{"compound": "MgNi3S4", "space_group": "P-43m", "system": "+3% shear strain between [001] and [110]", "method": "DFT-HSE06", "density of states within about 0.2 eV of the Fermi energy [states/eV per atom]": 0.539, "ΔE vs. the undeformed cell [meV atom⁻¹]": 0.475, "σ_shear [GPa]": 0.356}
{"compound": "diplatinum silicide", "space_group": "I4/mmm, tetragonal", "system": "-1% uniaxial strain along [001]", "method": "DFT-r2SCAN", "density of states within about 0.2 eV of the Fermi energy [states/eV per atom]": 0.249, "average vF [10⁵ m/s]": 10.56, "Drude ħω_p (rms average over x, y and z) [eV]": 7.401, "intraband plasma energy for polarisation parallel to the basal plane [eV]": 6.176, "c-axis Drude plasma frequency [eV]": 9.383, "⟨ρλ⟩ (orientational average) [10⁻¹⁶ Ω m²]": 10.64}
{"compound": "ZrGa7", "space_group": "Fm-3m, cubic", "method": "DFT-r2SCAN", "remark": "doubtful", "density of states within about 0.2 eV of the Fermi energy [states/eV per atom]": 0.475}
{"compound": "Ta2NbSb", "space_group": "Ama2, orthorhombic", "method": "LAK", "density of states within about 0.2 eV of the Fermi energy [states/eV per atom]": 0.395}
{"compound": "SrPbP", "space_group": "P4/nmm, tetragonal", "system": "at 3 GPa", "method": "r²SCAN+SOC", "density of states within about 0.2 eV of the Fermi energy [states/eV per atom]": 0.269}
{"compound": "MoAl2", "space_group": "P4/mmm, tetragonal", "method": "rev-vdW-DF2", "density of states within about 0.2 eV of the Fermi energy [states/eV per atom]": 0.499, "average vF [10⁵ m/s]": 4.185}
{"compound": "PdPtH6", "space_group": "R-3, rhombohedral", "method": "DFT-PBEsol", "density of states within about 0.2 eV of the Fermi energy [states/eV per atom]": 0.134}
{"compound": "CoNi2IrAl4", "space_group": "Pmmm", "method": "DFT (LDA)", "density of states within about 0.2 eV of the Fermi energy [states/eV per atom]": 0.448}
{"compound": "YCuSn", "space_group": "P6_3mc, hexagonal", "system": "on the lattice of YAuSn", "method": "optB86b-vdW", "density of states within about 0.2 eV of the Fermi energy [states/eV per atom]": 0.167}
{"compound": "TiNb2Co", "space_group": "Imm2, orthorhombic", "system": "on the lattice of TiMo2Co", "method": "DFT-HSE06", "remark": "doubtful: the cells may be in different spin or electronic states, so their differences needn't come from the stated change", "density of states within about 0.2 eV of the Fermi energy [states/eV per atom]": 0.713}
{"compound": "Sn2TaSe4Te2", "space_group": "C2/m, monoclinic", "system": "+1% biaxial strain in the (001) plane, other dimensions held", "method": "DFT (LDA)", "density of states within about 0.2 eV of the Fermi energy [states/eV per atom]": 0.449, "ΔE vs. the undeformed cell [meV atom⁻¹]": 1.610, "mean biaxial stress (tension positive) [GPa]": 0.906}
{"compound": "SnCu", "space_group": "P6/mmm, hexagonal", "method": "DFT-PBEsol", "density of states within about 0.2 eV of the Fermi energy [states/eV per atom]": 0.395, "Drude ħω_p (rms average over x, y and z) [eV]": 6.314, "intraband plasma energy for polarisation parallel to the basal plane [eV]": 6.389, "c-axis Drude plasma frequency [eV]": 6.162, "⟨ρλ⟩ (orientational average) [10⁻¹⁶ Ω m²]": 11.62, "product of resistivity and electron mean free path in the ab plane [10⁻¹⁶ Ω m²]": 11.43}
{"compound": "NaCl-type chromium monocarbide", "system": "+0.8% biaxial strain in the (110) plane", "method": "DFT-HSE06", "density of states within about 0.2 eV of the Fermi energy [states/eV per atom]": 0.130, "spin polarisation of the electronic states near the Fermi level [%]": 45.63, "maximum local spin moment [μB]": 2.198, "ΔE vs. the undeformed cell [meV atom⁻¹]": -6.392, "mean biaxial stress (tension positive) [GPa]": -1.431}
{"compound": "LaAu4Pd", "space_group": "F-43m, cubic", "method": "TM", "density of states within about 0.2 eV of the Fermi energy [states/eV per atom]": 0.542}
{"compound": "CuAgHgSnSe2Te2", "space_group": "C2, monoclinic", "system": "+1.6% biaxial strain in the (010) plane", "method": "DFT-PBEsol", "density of states within about 0.2 eV of the Fermi energy [states/eV per atom]": 0.101, "ΔE vs. the undeformed cell [meV atom⁻¹]": 2.014, "mean biaxial stress (tension positive) [GPa]": 0.690}
{"compound": "Sc2HfVO", "space_group": "P4/mmm, tetragonal", "system": "on the lattice of Sc2HfNbO", "method": "AM05", "density of states within about 0.2 eV of the Fermi energy [states/eV per atom]": 0.949, "spin polarisation of the electronic states near the Fermi level [%]": -20.46, "maximum local spin moment [μB]": 1.207}
{"compound": "LaNiGa", "space_group": "P-6m2", "method": "HSEsol", "density of states within about 0.2 eV of the Fermi energy [states/eV per atom]": 0.606, "average vF [10⁵ m/s]": 5.533}
{"compound": "CaAuZn2Si", "space_group": "I4mm, tetragonal", "system": "-3.6% uniaxial strain along [100], other dimensions held", "method": "DFT-r2SCAN", "density of states within about 0.2 eV of the Fermi energy [states/eV per atom]": 0.300, "ΔE vs. the undeformed cell [meV atom⁻¹]": 11.88, "uniaxial tensile stress (negative in compression) [GPa]": -5.576}
{"compound": "Rb2PdF5", "space_group": "P4/mmm, tetragonal", "system": "+2.4% biaxial strain in the (100) plane, other dimensions held", "method": "DFT-HSE06", "density of states within about 0.2 eV of the Fermi energy [states/eV per atom]": 0.058, "ΔE vs. the undeformed cell [meV atom⁻¹]": 5.315, "mean biaxial stress (tension positive) [GPa]": 1.642}
{"compound": "Ni5Cu", "space_group": "P4/mmm, tetragonal", "method": "DFT-PBEsol", "density of states within about 0.2 eV of the Fermi energy [states/eV per atom]": 1.487, "spin polarisation of the electronic states near the Fermi level [%]": -73.82, "maximum local spin moment [μB]": 0.663}
{"compound": "RhSn2", "space_group": "I4/mcm, tetragonal", "system": "+2% biaxial strain in the (001) plane", "method": "DFT-PBEsol", "density of states within about 0.2 eV of the Fermi energy [states/eV per atom]": 0.393, "mean biaxial stress (tension positive) [GPa]": 4.636}
{"compound": "Nb2TaMo2", "space_group": "I4/mmm, tetragonal", "method": "LAK", "density of states within about 0.2 eV of the Fermi energy [states/eV per atom]": 0.832}
{"compound": "CaAgZnAl2", "space_group": "Imm2, orthorhombic", "system": "on the lattice of SrAgZnAl2", "method": "BEEF-vdW", "density of states within about 0.2 eV of the Fermi energy [states/eV per atom]": 0.481}
{"compound": "Au5Cu", "space_group": "Pmmm, orthorhombic", "method": "SG4", "density of states within about 0.2 eV of the Fermi energy [states/eV per atom]": 0.284}
{"compound": "YTiO", "space_group": "P4/nmm, tetragonal", "method": "rSCAN", "density of states within about 0.2 eV of the Fermi energy [states/eV per atom]": 0.888}
{"compound": "OsPdAs", "space_group": "F-43m, cubic", "method": "r²SCAN+SOC", "density of states within about 0.2 eV of the Fermi energy [states/eV per atom]": 0.433, "average vF [10⁵ m/s]": 6.788}
{"compound": "MgTiZn", "space_group": "P4/nmm", "method": "DFT-PBEsol", "density of states within about 0.2 eV of the Fermi energy [states/eV per atom]": 0.674, "isotropic shear modulus μ (Hill approximation) [GPa]": 44.27, "E_Hill [GPa]": 109.6, "second-order elastic constant C11 [GPa]": 101.8, "second-order elastic constant C12 [GPa]": 54.27, "second-order elastic constant C13 [GPa]": 51.44}
{"compound": "Zn4AuCu", "space_group": "P4/mmm, tetragonal", "method": "vdW-DF2", "density of states within about 0.2 eV of the Fermi energy [states/eV per atom]": 0.265}
{"compound": "TaMo5", "space_group": "P2/m", "system": "-1% uniaxial strain along [100]", "method": "DFT-PBEsol", "remark": "doubtful: it relaxed to a cell whose proportions differ from the given one's by over 8%", "density of states within about 0.2 eV of the Fermi energy [states/eV per atom]": 0.500, "ΔE vs. the undeformed cell [meV atom⁻¹]": 1.459, "uniaxial tensile stress (negative in compression) [GPa]": -3.075}
{"compound": "Al4AsS3", "space_group": "I4/mmm, tetragonal", "method": "r²SCAN+rVV10", "density of states within about 0.2 eV of the Fermi energy [states/eV per atom]": 0.316}
{"compound": "VPt", "space_group": "P4/mmm", "system": "+4.5% biaxial strain in the (100) plane", "method": "HSE12s", "density of states within about 0.2 eV of the Fermi energy [states/eV per atom]": 0.503, "average vF [10⁵ m/s]": 6.292, "ΔE vs. the undeformed cell [meV atom⁻¹]": 103.9, "mean biaxial stress (tension positive) [GPa]": 24.36}
{"compound": "TiAuZnAl", "space_group": "F-43m, cubic", "method": "DFT-HSE06", "density of states within about 0.2 eV of the Fermi energy [states/eV per atom]": 0.461, "average vF [10⁵ m/s]": 4.198, "isotropic shear modulus μ (Hill approximation) [GPa]": 18.70, "E_Hill [GPa]": 53.55, "second-order elastic constant C11 [GPa]": 137.9, "second-order elastic constant C12 [GPa]": 128.0}